{"formula": "fluorine-modified germanium (100) (starting surface: clean, p(2×2) asymmetric dimers, amount added: 1.6 atoms/nm²)", "case": "recoil ejection of GeF from the surface, kick along the outward normal to the group GeF as a whole, which has 3 Ge-Ge bonds to the surface and whose Ge lies 1.68 Å below the highest atom, 1.28 nm² cell at 0 K, one trajectory after a recoil of 5.713 eV", "xc": "r2SCAN molecular dynamics", "vertical displacement of GeF at 176.94 fs [Å]": 3.53, "vertical displacement of GeF at 225.97 fs [Å]": 4.02}